DFT results

Within r²SCAN+rVV10, an Al atom (in C2H6Al; bonded to 2 C, and to O of the surface) of reacted AlMe3 (split into C2H6Al (on O) and CH3 (on Si)) on a-SiO₂ with CH₃ bonded to surface Si at 4.1 groups/nm² (adsorbed at an areal density of 0.69/nm²) (remark: one small patch, and a learned potential made the glass; other products may be lower) is found to have a d_min(Al–C) of 1.94 Å, a longest Al–C bond length of 1.95 Å, a r(Al_ads–O_surf) of 1.71 Å and a height along the surface normal, measured from the adsorbate-free slab's topmost heavy atom of 1.0 Å.